Computed values

compound & method & minimum distance across the interface d_min [angstrom] & dipole-induced potential shift at the interface [eV] \\
\hline
Pm-3m HoMg(111) on P63/mmc InSe(0001) & r²SCAN+rVV10 & 2.54 & -2.54 \\
P63/mcm Sc5Ge3(10-10) on R-3 CaSnO3(01-12) & r²SCAN+rVV10 & 1.96 & 0.50 \\
scandium diboride (10-11)/Bi4Te3(10-11) interface & r²SCAN+rVV10 & 2.25 & -0.72 \\
erbium antimonide (100)/tetraindium triselenide (010) interface & r²SCAN+rVV10 & 2.92 & -0.26 \\
P3112 V6C5(0001) on Pnma SrCO3(100) & r²SCAN+rVV10 & 2.10 & 2.16 \\
Fd-3m TiW(111) [bcc (111)] on I4/mmm Sm2O2Te(103) & r²SCAN+rVV10 & 1.91 & 0.30 \\
molybdenum disilicide (101)/Ba3W2O9(11-20) interface & r²SCAN+rVV10 & 1.66 & 3.07 \\
Im-3m Nb(110) on R-3c RhF3(10-11) & r²SCAN+rVV10 & 2.11 & -0.94 \\